Calculated properties

BEEF-vdW gives Caᵢ× in ZnCu₃Ca₂Ge₄ in P-4m2 (pure-element reservoirs, 30-atom supercell) (remark: doubtful: it includes the strain energy of another functional's geometry) an energy of formation of 3.26 eV.

r²SCAN+rVV10 gives V_Zr× in Fe₃Zr₂Ge in P6₃/mmc (pure-element reservoirs, 36-atom supercell) (remark: doubtful: it includes the strain energy of another functional's geometry) an energy of formation of 3.17 eV.

PET-MAD-S 1.6+D3(BJ) (machine-learned potential) predicts that V_Tl× (6-fold site) in Tl₃Fr₂I₅ in C2/m (pure-element reservoirs, 30-atom supercell) has an energy of formation of 0.37 eV.

r2SCAN predicts that V_C× in SnTi₄C₂Se in P-6m2 (pure-element reservoirs, 32-atom supercell) has an energy of formation of 3.31 eV.

GAM gives V_Ca× in La₂CaSbN in P4/mmm (pure-element reservoirs, 30-atom supercell) (remark: doubtful: it includes the strain energy of another functional's geometry) an energy of formation of -0.18 eV.

PBEsol gives a neutral Co vacancy in Ti4CoBi2 in C2/c (28-atom cell, from the pure elements) (remark: doubtful: it relaxed to a cell whose proportions differ from the given one's by over 8%) an energy of formation of 3.15 eV.

r²SCAN+SOC predicts that Ta_Hf× (site 1 of 3) in Ru₆TaHf₅ in Immm (pure-element reservoirs, 24-atom supercell) (remark: doubtful: it includes the strain energy of another functional's geometry) has an energy of formation of 1.13 eV.

r²SCAN+D3(BJ)-ATM+SOC predicts that a neutral W vacancy in WTiC2 in Pmm2 (32-atom cell, from the pure elements) (remark: doubtful: it includes the strain energy of another functional's geometry) has an energy of formation of 4.39 eV.

PBEsol gives Oᵢ× in Al₃In₄Sb₇ in Cm (pure-element reservoirs, 42-atom supercell) an energy of formation of -2.36 eV.

r2SCAN predicts that V_Mg× in MgK₂C₂O₆ in R-3m (pure-element reservoirs, 44-atom supercell) has an energy of formation of 8.77 eV.

r²SCAN+D3(BJ)-ATM predicts that a neutral Mg vacancy (12-fold site) in Mg2Rh in Cmcm (36-atom cell, Mg-rich) (remark: doubtful: it includes the strain energy of another functional's geometry) has an energy of formation of 0.98 eV.

r²SCAN+rVV10 predicts that V_Be× in Be₂RbF₅ in C2 (pure-element reservoirs, 32-atom supercell) has an energy of formation of 12.10 eV.